crystal	symmetry	case	functional	remark	result	experimental value
Sc3RhCo2Ge3(010) slab	Amm2	thickness t = 5.5 Å	r2SCAN	-	magnetic moment per atom 0.4 μB/atom	-
Pd8SbP2	C2/m	-	PBEsol	-	lowest optical-branch frequency at the BZ center (negative for an imaginary mode) 49.51 cm⁻¹	-
Ga2SnI6	R3	freestanding sheet, N = 2 layers	r2SCAN+D3(BJ)	-	computed E_g 2.4 eV	-
MgCo2BiO6	R3	neutral Va_Co center (site 1 of 2), vs. pure elements, 40 atoms/cell	MS-PBEl	doubtful: it includes the strain energy of another functional's geometry	formation energy E_f 3.0 eV	-
Zr3Ti3NiSb2	P31m	Ag substituting for Ti, 1 in 9	vdW-DF2	-	density of states N(E) averaged over approximately E_F ± 0.4 eV 0.976 states/eV per atom	-
rutile IrO2	-	substitutional vanadium on the Ir site, 1-in-8 replacement	HSE06	doubtful: the cells may be in different spin or electronic states, so their differences needn't come from the stated change	density of states N(E) averaged over approximately E_F ± 0.4 eV 0.152 states/eV per atom	-
MgBeSn2As4	I-4	(100) surface, 5.8 Å film	HISS	-	E_vac − E_CBM 4.1 eV	-
Y6UO12	R-3	neutral Va_Y center, vs. pure elements, 38 atoms/cell	r2SCAN	-	formation energy E_f 14.4 eV	-
ordered Ge0.2Si0.8	I4_1/a	neutral Va_Ge center, 40 atoms/cell	r2SCAN	-	mean radial displacement of the defect's first coordination shell (positive outward) -0.202 Å; max. displacement of host atoms 0.228 Å	-
MgInAl	I4mm	neutral In-on-Mg antisite, 27-atom cell	N12-SX	-	density of states N(E) averaged over approximately E_F ± 0.4 eV 0.377 states/eV per atom	-
ordered ScCu2Al0.5Ga2.5	Cmmm	-	PET-OMat-S (machine-learned potential)	doubtful: the cell and its end members may not have kept one structure	mixing energy relative to ScCu2Al3 and ScCu2Ga3 in the P6/mmm structure -7.383 meV/atom	-
TlHClBr(010) slab	Cm	thickness t = 12.5 Å	r2SCAN	-	ionization energy 6.3 eV	-
ZnTe	P6_422	Sc_Zn center, 1-in-12 replacement	LDA	doubtful	net magnetic moment of the simulation cell (spin only) 0.000 μB; maximum local spin moment 0.000 μB	-
Sn2GeSi	Ama2	(100) surface, 8.5 Å film, hydrogen-capped	optB88-vdW	doubtful: it includes the strain energy of another functional's geometry	surface energy γ relative to the bulk crystal and gas-phase H2 0.276 J m-2	-
2H-TaSe2	-	-	HISS	-	density of states N(E) averaged over approximately E_F ± 0.4 eV 0.533 states/eV per atom	-
TaW3Se6Te2	P3m1	As substituting for Se (site 6 of 6), 1 in 18	r2SCAN+rVV10+SOC	doubtful: it includes the strain energy of another functional's geometry	substitutional energy 1.4 eV	-
TaVSi	P-62m	-	HSE06	-	computed E_g 0.0 eV	-
NbSn2	I4/mmm	-	r2SCAN	-	cell parameter a 3.657 Å; unit cell dimension c 9.305 Å; crystal density 8.814 g cm⁻³; average nearest-neighbour interatomic distance 2.984 Å; smallest interatomic separation 2.984 Å	NbSn2 (Fddd): density = 8.08 g/cm³
W2Mo5CrN8	P3m1	C_N center (site 5 of 8), 4.17% C substitution	r2SCAN	-	density of states N(E) averaged over approximately E_F ± 0.4 eV 0.446 states/eV per atom	-
AgAu3In4Sn4	P-43m	-	PBEsol	-	average volume per atom 24 Å³/atom	-
ScAg5O9	P1	intermediate pair configuration	r2SCAN	-	pair binding energy (negative = bound) -0.068 eV	-
NaHClBr	Cm	-	HSE06	-	average volume per atom 28 Å³/atom	-
TaMoS2Se2	Pmc21	neutral Se-on-S antisite (next to 1 Mo and 2 Ta), 24-atom cell, from the pure elements	optB88-vdW	doubtful: it includes the strain energy of another functional's geometry	formation energy E_f 0.8 eV	-
Ti2WC2	R3m	-	MS-PBEl	-	density of states N(E) averaged over approximately E_F ± 0.4 eV 0.294 states/eV per atom	-